Crystal & Space group & Theory & Remark & E_mix (ref. InSb and InBi, both F4̄3m) [meV per atom] \\
\hline
In₂BiSb & P4̄m2, tetragonal & MACE-MPA-0 (machine-learned potential) & - & 3.771 \\
In₄Bi₃Sb & P4̄3m, cubic & HSE06 & doubtful: it includes the strain energy of another functional's geometry & 4.032 \\